Simulation summary

Within LDA, K2Li2SeTe (P4mm) (+1.2% uniaxial strain along [110]) is found to have a theoretical lowest direct bandgap of 2.454 eV. Al2As3PSr3 (C2) (+2.4% [100] uniaxial strain) was studied in HSE, where its theoretical lowest direct bandgap equals 1.817 eV, its E(ε) − E(0) equals 3.525 meV/atom and its uniaxial tensile stress (negative in compression) equals 1.740 GPa.